{"formula": "gaseous SePhCl⁺", "case": "doublet, cation of: chloro(phenyl)selenium", "xc": "ωB97X-D3(BJ)", "charge on the Se atom from Hirshfeld population analysis (HPA) [e]": 0.47, "Hirshfeld charge on the phenyl ligand [e]": 0.44, "charge on the Cl atom from Hirshfeld population analysis (HPA) [e]": 0.09, "Hirshfeld spin population on the Se atom": 0.52, "Hirshfeld spin population of the Ph ligand": 0.39, "Hirshfeld spin population on the Cl atom": 0.09}